{"compound": "Si3H8* → SiH3SiHSiH3* + H* on the Si-terminated Mo3Si(110) surface with 3.0 CO/nm² preadsorbed", "system": "1.35 nm² cell", "method": "optB88-vdW//rev-vdW-DF2", "remark": "not checked against measurements; it may split as it lands; an adsorbate has partly split", "energy change of the surface reaction, each species adsorbed on its own [eV]": -0.12}
{"compound": "cyclo[C(CH2CH3)(SiI3)CHCHCHCH]* → EtCp* + SiI3* on Co/Si-terminated CoSi2(110)", "method": "optB88-vdW//rev-vdW-DF2", "remark": "not checked against measurements", "energy change of the surface reaction, each species adsorbed on its own [eV]": -1.43}
{"compound": "reaction ZrCpCl3* + H* → ZrCl3* + CpH* on Al-terminated D023-ZrAl3(110)", "method": "r²SCAN+rVV10//rev-vdW-DF2", "remark": "this method puts whole depositions too far uphill", "energy change of the surface reaction, each species adsorbed on its own [eV]": 0.87}
{"compound": "otherwise Cl-passivated Ge(001)-2×1 surface", "system": "reaction Br* + H* → HBr(g) (recombinative desorption) at the two atoms of one dimer (Ge-Br and Sn-H), 2.56 nm² cell", "method": "HSE06-D3(BJ)//r²SCAN+rVV10 with a ωB97M-V cluster correction", "remark": "not checked against measurements", "energy change of reaction, final state = separated products [eV]": 1.79, "reaction energy to the adsorbed products, before desorption [eV]": 1.14, "E_des of the gaseous product [eV]": 0.65}